orthorhombic CoMnSi was studied in DFT (r2SCAN), where its magnetic moment equals 1.3 μB/atom.
Within DFT (r2SCAN), Zr<sub>2</sub>La<sub>2</sub>O<sub>7</sub> pyrochlore (remark: with most of the surface rearranged) is found to have an elongation of the equilibrium shape of 1, a flatness of the equilibrium shape of 1, a share of the equilibrium shape on its main form of face of 100 %, a mean surface energy of the equilibrium shape of 1.24 J/m², a formation energy of a 5 nm particle of -3.657 eV per atom and a sphericity of the equilibrium shape of 0.93.
CsLiCl2 (space group P4/nmm) was studied in DFT (r2SCAN), where its volume equals 29 Å³/atom.
Within band alignment in G0W0 (on r²SCAN's bands), the (0001) face of lead bismuth telluride Pb<sub>3</sub>Bi<sub>2</sub>Te<sub>6</sub> (space group #166) is found to have an ionisation energy by G0W0 of 5.71 eV and an electron affinity by G0W0 at the most stable face of 4.62 eV.
the gallium aluminum oxide Ga<sub>2</sub>Al<sub>4</sub>O<sub>9</sub> (space group #165) was studied in hybrid DFT (HSE06), where its calculated band gap equals 6.6 eV.
orthorhombic DyRu2B(101) surface (space group #62) was studied in RPBE, where its adsorption energy of N by RPBE equals -1.42 eV.
The (310) face of potassium tin sulfide K<sub>2</sub>Sn<sub>2</sub>S<sub>3</sub> (space group #199) was studied in r²SCAN+rVV10, where its surface energy equals 0.3 J/m2.
Within HSE06, as a correction to r²SCAN+rVV10, a TaTl<sub>3</sub>Se<sub>2</sub>S<sub>2</sub>(010) slab (space group #42) is found to have an ionisation energy by HSE06 of 5.32 eV and an electron affinity by HSE06 of 2.76 eV.